Calculated properties

DFT-PBEsol gives neutral V_C (next to 2 Nb and 4 Ta) in monoclinic Ta3Nb3C2N4 (Cm, no. 8) (supercell of 36 atoms) a density of states within about 0.4 eV of the Fermi level of 0.344 states/eV per atom. rev-vdW-DF2 gives trigonal Cd2SbAuTe5 (P3m1, no. 156) a density of states within about 0.4 eV of the Fermi level of 0.436 states/eV per atom. DFT-PBE gives B_N in hexagonal Fe3N (P6_322, no. 182) (x_B = 25%) a density of states within about 0.4 eV of the Fermi level of 0.830 states/eV per atom, a spin polarisation near the Fermi level of -35.67 %, a net spin moment of the cell of 24.94 μB and a largest spin moment on one atom of 2.142 μB. vdW-DF gives Ni_Co in hexagonal KCo2In9 (P6/mmm, no. 191) (1/4 substitution) (remark: doubtful) a density of states within about 0.4 eV of the Fermi level of 0.317 states/eV per atom. DFT-r2SCAN predicts that Ge substituting for Sb in InGaAsSb (R3m) (1 in 7) has a density of states within about 0.4 eV of the Fermi level of 0.131 states/eV per atom. DFT-PBEsol predicts that hexagonal Al3V3N8 (P-6, no. 174) (remark: doubtful) has a density of states within about 0.4 eV of the Fermi level of 0.161 states/eV per atom. DFT-PBE predicts that orthorhombic ZrPbSi3Ge5 (Imm2, no. 44) has a density of states within about 0.4 eV of the Fermi level of 0.312 states/eV per atom. rVV10 predicts that WMoGeSi3 (Cm) has a density of states within about 0.4 eV of the Fermi level of 0.159 states/eV per atom. WC predicts that Co4HfZrGe4 (Cmmm) has a density of states within about 0.4 eV of the Fermi level of 0.721 states/eV per atom. DFT-PBEsol gives neutral As_Si in tetragonal TaSiAs (P4/nmm, no. 129) (supercell of 24 atoms) a density of states within about 0.4 eV of the Fermi level of 0.255 states/eV per atom. RPBE gives MgCo6Si5Ge (P-6m2) a density of states within about 0.4 eV of the Fermi level of 0.478 states/eV per atom. PBE+rVV10L gives the (100) surface of PdNiGe2 (Pmn21) (3.6 Å film) a density of states within about 0.4 eV of the Fermi level of 0.581 states/eV per atom. DFT (LDA) predicts that Zr substituting for Hf in HfTaC2 (R-3m) (1 in 7) has a density of states within about 0.4 eV of the Fermi level of 0.267 states/eV per atom. PBE+rVV10L predicts that tetragonal Ta4N5 (I4/m, no. 87) has a density of states within about 0.4 eV of the Fermi level of 0.198 states/eV per atom. r2SCAN+rVV10 predicts that neutral Al_Ti in trigonal TiV3Al2C2 (P3m1, no. 156) (supercell of 32 atoms) has a density of states within about 0.4 eV of the Fermi level of 0.468 states/eV per atom. DFT (LDA) gives A15 Mo3Si (Pm-3n) a density of states within about 0.4 eV of the Fermi level of 0.475 states/eV per atom. DFT (LDA) predicts that Hf substituting for Y in La3YAs4 (I4/mmm) (1 in 4) has a density of states within about 0.4 eV of the Fermi level of 0.161 states/eV per atom. DFT-r2SCAN gives InBeN (Cmce) a density of states within about 0.4 eV of the Fermi level of 0.085 states/eV per atom. GFN1-xTB (tight binding) gives tetragonal ordered Si0.5Ge2.5C (P-42m, no. 111) a density of states within about 0.4 eV of the Fermi level of 0.097 states/eV per atom. DFT-r2SCAN predicts that rhombohedral Sr2PdPt3 (R-3m, no. 166) has a density of states within about 0.4 eV of the Fermi level of 0.508 states/eV per atom and an energy of mixing from SrPt2 and SrPd2 in the Fd-3m structure of -8.552 meV/atom. DFT (LDA) gives neutral Sn_Ti in trigonal TiSnSe4 (P-3m1, no. 164) (supercell of 24 atoms) a density of states within about 0.4 eV of the Fermi level of 0.270 states/eV per atom. DFT-r2SCAN predicts that Ga substituting for Cd (next to 6 S) in Cd4S3Te (R-3m) (1 in 16) has a density of states within about 0.4 eV of the Fermi level of 0.115 states/eV per atom. DFT-PBEsol predicts that Cd_Al (site 1 of 2) in orthorhombic Ni3Ag3Al2 (Pmm2, no. 25) (x_Cd = 25%) has a density of states within about 0.4 eV of the Fermi level of 0.631 states/eV per atom. DFT-PBE predicts that eta2-AlCu has a density of states within about 0.4 eV of the Fermi level of 0.222 states/eV per atom. DFT-PBE gives neutral Si_Ge in cubic Si4GeC3 (P-43m, no. 215) (supercell of 32 atoms) (remark: doubtful) a density of states within about 0.4 eV of the Fermi level of 0.104 states/eV per atom. DFT-PBE predicts that Cl_C (next to 1 Nb, 4 Ta and 1 Ti) in monoclinic Ta2Nb3TiC6 (Pm, no. 6) (x_Cl = 16.7%) has a density of states within about 0.4 eV of the Fermi level of 0.433 states/eV per atom. GFN1-xTB (tight binding) gives neutral V_Si (site 2 of 5) in orthorhombic Si7C (Amm2, no. 38) (supercell of 32 atoms) a density of states within about 0.4 eV of the Fermi level of 0.247 states/eV per atom. DFT-PBEsol predicts that neutral V_Ta (site 2 of 2) in tetragonal ordered Ta0.75Nb0.25C (I4/mmm, no. 139) (supercell of 32 atoms) has a density of states within about 0.4 eV of the Fermi level of 0.304 states/eV per atom. DFT-PBEsol predicts that neutral V_Si (5-fold site) in tetragonal BaMg2Zn2Si3 (P-4m2, no. 115) (supercell of 32 atoms) has a density of states within about 0.4 eV of the Fermi level of 0.219 states/eV per atom. rev-vdW-DF2 predicts that neutral Ir_Al in cubic Ir3Al (Pm-3m, no. 221) (supercell of 32 atoms) has a density of states within about 0.4 eV of the Fermi level of 0.854 states/eV per atom. DFT (LDA) gives neutral Au_Ag in rhombohedral AuAg (R-3m, no. 166) (supercell of 32 atoms) a density of states within about 0.4 eV of the Fermi level of 0.277 states/eV per atom. DFT-PBEsol predicts that Ba_La in tetragonal LaC2 (1/8 substitution) has a density of states within about 0.4 eV of the Fermi level of 0.309 states/eV per atom.